Simulation summary

| Compound | Symmetry | Functional | Calculated direct band gap [eV] |
|---|---|---|---|
| In₂SeS₂ | Cc | DFT (r2SCAN) | 1.70 |